Simulation summary

LAK on r2SCAN geometries run on amorphous oxide with a metal composition of In:Ga:Zn = 4:1:1, Ga atom (bonded to 6 O at 1.90 to 2.11 Å), defect-free, melt-quenched sample 3 (remark: such values missed their lab check; a learned potential made the glass) finished: ⁷¹Ga QCC (C_Q) = -7.8 MHz
ωB97X-D3(BJ) run on an intermediate of the gas-phase reaction Hf(N(CH3)2)3Cp + SiH(NH2)3 → HfH(N(CH3)2)2Cp + Si(NH2)3(N(CH3)2), singlet, with both the old and the new bonds; second reactant: a molecular model of a hydride on nitride; surface modeled: silicon nitride finished: Hf–N separation for the bond that undergoes scission in the reaction = 2.42 angstrom, hafnium-nitrogen bond order from Mayer analysis for the bond that the reaction breaks = 0.34, Si–H separation for the bond that undergoes scission in the reaction = 1.67 angstrom, silicon-hydrogen bond order from Mayer analysis for the bond that the reaction breaks = 0.54, distance between the Hf and H atoms that become bonded in the reaction = 2.01 angstrom, hafnium-hydrogen bond order from Mayer analysis for the bond that the reaction forms = 0.40